Within r2SCAN+rVV10, monoclinic Bi2AgSe3Cl (C2/m, No. 12) is found to have a G of 13 GPa and a Young's modulus of 36 GPa.
Within DFT (r2SCAN), tetragonal Cd2CuBS4 (I-4, No. 82) (temperature: 300) is found to have a κL along c at room temperature (r2SCAN-BTE) of 2.99 W/m-K.
orthorhombic Nb5Ti5Ge6 (Amm2, No. 38) was studied in DFT (r2SCAN), where its mean atomic volume equals 16.8 Å3/atom.
Within hybrid DFT (HSE06), SrCaP2 (P-62m) is found to have a calculated minimum vertical gap between the valence and conduction bands of 1.83 eV.
Within r2SCAN's bands fitted to HSE06's (with spin-orbit coupling), orthorhombic InMg2PN4 (Pmn21, No. 31) is found to have a band gap used in the calculation (HSE06 with spin-orbit coupling) of 3.23 eV.
beta-LaSc3B4O12 (R32, No. 155) (temperature: 300, mass of: La, mass: 45.0) was studied in Boltzmann equation in r2SCAN, with La's mass set to 45, where its share of κ_lat due to interband phonon tunnelling at room temperature (r2SCAN, Boltzmann equation, mass substitution on one element) equals 19.84 %, its Γ_4ph/Γ_total of heat-carrying phonons at room temperature (r2SCAN, BTE, mass of one element changed) equals 24.6 %, its phonon MFP at 50% κL accumulation at room temperature from the r2SCAN BTE with the atomic mass of one element modified equals 6.2 nm, its lattice thermal conductivity along the a axis at room temperature from the Boltzmann transport equation in r2SCAN with the atomic mass of one element changed equals 3.61 W/m-K, its b-direction κph at room temperature from the Peierls–Boltzmann equation at the r²SCAN level, with one element assigned a different atomic mass equals 3.61 W/m-K and its lattice thermal conductivity along the c axis at room temperature (BTE, r2SCAN, one element's mass modified) equals 3.50 W/m-K.
Within r2SCAN+rVV10, the (210) surface of Li2HgBi (F-43m) (remark: perhaps lowered by a distortion) is found to have a specific surface energy of 0.10 J m⁻².
tetragonal Hf3Si2(310) (P4/mbm, No. 127) was studied in r2SCAN+rVV10, where its specific surface energy equals 2.54 J m⁻².